Simulation summary

Formula  Space group  System  Functional  Remark  Density of states within about 0.4 eV of the Fermi level [states/eV per atom]
ScZrGa4  Imm2  -  PBEsol+SOC  -  0.416
Ti3Fe8Al  R3m  neutral Ti vacancy (next to 1 Al, 12 Fe and 3 Ti), 36-atom cell  r2SCAN  doubtful: the average over energy may be far from the value at the Fermi level itself, and can even change the other way  0.600
HfRuPdGa  I-4m2  Zr-on-Hf substitution (Zr_Hf), 1 out of 8  r2SCAN+D3(BJ)  -  0.286
HfCo2  Fd-3m  Mo substituting for Co, 1 in 16  r2SCAN  -  1.172